Simulation summary

With optB88-vdW//rev-vdW-DF2, we obtain for H adatom overlayer on Ru(101̄5) (1.35 nm² cell) a mean formation energy per adsorbate (17.7 per nm², against H2(g)) of -0.44 eV, a mean formation energy per adsorbate (20.7 per nm², against H2(g)) of -0.39 eV and a mean formation energy per adsorbate (23.6 per nm², against H2(g)) of -0.33 eV.
Calculations on the SiH adlayer on the Si-terminated C54 TiSi₂(111) surface (1.36 nm² cell) with rev-vdW-DF2 (remark: not checked against measurements) yield a mean formation energy per adsorbate (0.7 per nm², against SiH4(g) and H2(g)) of -0.17 eV.
Calculations on Si-terminated TaSi₂(101̄2) with an adlayer of Cl atoms (1.53 nm² cell) with r²SCAN+rVV10//rev-vdW-DF2 (remark: not checked against measurements) yield a mean formation energy per adsorbate (0.7 per nm², against Cl2(g)) of -2.42 eV, a mean formation energy per adsorbate (2.6 per nm², against Cl2(g)) of -2.42 eV, a mean formation energy per adsorbate (3.9 per nm², against Cl2(g)) of -2.39 eV, a mean formation energy per adsorbate (5.2 per nm², against Cl2(g)) of -2.37 eV and a mean formation energy per adsorbate (6.5 per nm², against Cl2(g)) of -2.30 eV.
Calculations on N adatom overlayer on W(110) (1.14 nm² cell) with RPBE//rev-vdW-DF2 (remark: the surface itself rearranges) yield a mean formation energy per adsorbate (14.9 per nm², against N2(g)) of -0.72 eV and a mean formation energy per adsorbate (15.8 per nm², against N2(g)) of -0.60 eV.
Calculations on O adatom overlayer on Co/Si-terminated CoSi₂(110) (1.21 nm² cell) with rev-vdW-DF2 (remark: not checked against measurements; the surface itself rearranges) yield a mean formation energy per adsorbate (9.9 per nm², against O2(g)) of -3.64 eV.
Calculations on pentane-2,4-dionate on the Mo(321) surface (1.67 nm² cell, acac: acetylacetonate) with r²SCAN+rVV10//rev-vdW-DF2 (remark: not checked against measurements; a forced packing, past saturation) yield a mean formation energy per adsorbate (4.2 per nm², against CH4(g), H2O(g) and H2(g)) of 3.57 eV, a mean formation energy per adsorbate (4.8 per nm², against CH4(g), H2O(g) and H2(g)) of 4.04 eV and a mean formation energy per adsorbate (5.4 per nm², against CH4(g), H2O(g) and H2(g)) of 4.63 eV.
Calculations on the N-terminated (101̄1) surface of ε-phase TaN with a layer of adsorbed H atoms (1.12 nm² cell) with RPBE//rev-vdW-DF2 (remark: not checked against measurements) yield a mean formation energy per adsorbate (23.2 per nm², against H2(g)) of -0.20 eV.
With optB88-vdW//rev-vdW-DF2, we obtain for CN overlayer on HfN(100) with both Hf and N exposed (1.03 nm² cell) (remark: not checked against measurements; lies above a mixture of thinner and denser layers in rev-vdW-DF2) a mean formation energy per adsorbate (9.7 per nm², against CH4(g), NH3(g) and H2(g)) of 2.14 eV.
Calculations on a NH overlayer on the Si-terminated (011) face of PtSi (b < a < c axis setting) (1.58 nm² cell) with optB88-vdW//rev-vdW-DF2 (remark: not checked against measurements; the surface itself rearranges; may be far too high, as forms that rebuild the surface were set aside) yield a mean formation energy per adsorbate (10.1 per nm², against NH3(g) and H2(g)) of 0.13 eV and a mean formation energy per adsorbate (13.3 per nm², against NH3(g) and H2(g)) of 0.36 eV.
Calculations on an atomic H overlayer on CsCl-type RuSi(110) terminated by both Ru and Si (0.97 nm² cell) with optB88-vdW//rev-vdW-DF2 (remark: not checked against measurements) yield a mean formation energy per adsorbate (1.0 per nm², against H2(g)) of -0.19 eV, a mean formation energy per adsorbate (4.1 per nm², against H2(g)) of -0.25 eV, a mean formation energy per adsorbate (6.2 per nm², against H2(g)) of -0.18 eV, a mean formation energy per adsorbate (8.2 per nm², against H2(g)) of -0.15 eV, a mean formation energy per adsorbate (10.3 per nm², against H2(g)) of -0.15 eV and a mean formation energy per adsorbate (12.3 per nm², against H2(g)) of -0.13 eV.
Calculations on CH₂CHCH₂ adsorbed on Ir(111) (1.03 nm² cell) with r²SCAN+rVV10//rev-vdW-DF2 yield a mean formation energy per adsorbate (1.0 per nm², against CH4(g) and H2(g)) of 1.67 eV, a mean formation energy per adsorbate (1.9 per nm², against CH4(g) and H2(g)) of 1.76 eV, a mean formation energy per adsorbate (2.9 per nm², against CH4(g) and H2(g)) of 1.85 eV, a mean formation energy per adsorbate (3.9 per nm², against CH4(g) and H2(g)) of 1.92 eV, a mean formation energy per adsorbate (4.8 per nm², against CH4(g) and H2(g)) of 2.29 eV and a mean formation energy per adsorbate (6.8 per nm², against CH4(g) and H2(g)) of 3.16 eV.
Calculations on an adlayer of WCp on Si-terminated tetragonal WSi2(112) (1.66 nm² cell) with optB88-vdW//rev-vdW-DF2 (remark: not checked against measurements; a forced packing, past saturation) yield a mean formation energy per adsorbate (4.8 per nm², against W(s), CH4(g) and H2(g)) of 5.11 eV.
With optB88-vdW//rev-vdW-DF2, we obtain for OH overlayer on NiAl(110) with both Al and Ni exposed (0.94 nm² cell) (remark: not checked against measurements; the surface itself rearranges) a mean formation energy per adsorbate (12.8 per nm², against H2O(g) and H2(g)) of -1.07 eV and a mean formation energy per adsorbate (14.9 per nm², against H2O(g) and H2(g)) of -1.03 eV.
With r²SCAN+rVV10//rev-vdW-DF2, we obtain for the SiH-covered Si-terminated TiSi(210) surface (cell axes b < c < a) (0.97 nm² cell) (remark: not checked against measurements) a mean formation energy per adsorbate (14.4 per nm², against SiH4(g) and H2(g)) of -0.19 eV and a mean formation energy per adsorbate (15.4 per nm², against SiH4(g) and H2(g)) of -0.08 eV.
Calculations on an atomic N adlayer on the Ni/Si-terminated NiSi(010) surface (b < a < c) (1.16 nm² cell) with rev-vdW-DF2 (remark: not checked against measurements; the surface itself rearranges; the program warned about an electronic state) yield a mean formation energy per adsorbate (15.6 per nm², against N2(g)) of -0.29 eV.
Calculations on Al-terminated Al₃Ti(110) with an adlayer of O atoms (1.4 nm² cell) with rev-vdW-DF2 (remark: not checked against measurements; the surface itself rearranges; lies above a mixture of thinner and denser layers in rev-vdW-DF2) yield a mean formation energy per adsorbate (8.6 per nm², against O2(g)) of -4.27 eV and a mean formation energy per adsorbate (10.7 per nm², against O2(g)) of -4.35 eV.